Computed values

With optB88-vdW//rev-vdW-DF2, we obtain for the reaction Ru(EtCp)(dmpd)* → Ru(CH3C(CH)CHC(CH2)CH3)(EtCp)* + H* on Ru(0001) precovered with 1.3 (EtCp) per nm² (1.59 nm² cell, dmpd: 2,4-dimethylpentadienyl) (remark: the same calculation in rev-vdW-DF2 missed its lab check on clean surfaces' barriers; the barrier may be too high, as the path starts above the reactants' lowest state; any barrier to entering the layer is left out) a transition-state energy relative to the gas-phase reactant of -0.40 eV.
Calculations on the bond-breaking step SiH4* → SiH3* + H* on fluorine-precovered molybdenum (110), 10.7 F nm⁻² (1.12 nm² cell) with optB88-vdW//rev-vdW-DF2 (remark: the same calculation in rev-vdW-DF2 missed its lab check on clean surfaces' barriers; the layer has a lower arrangement that the search missed; the layer rearranges into a higher form than its reference, and a lower one may exist; the top lies below the separated reactants or products) yield a transition-state energy relative to the gas-phase reactant of -1.22 eV.